DFT results

When a 2D slab of SnZnSe₂ in R3m (2-layer stack) is calculated with HSE03, the computed bandgap energy is 0.9 eV. We ran DFT (LDA) on the (101̄0) mercury sulfide surface in P6₃mc (film thickness 7.2 Å) and found that its conduction band minimum below the vacuum level is 4.8 eV.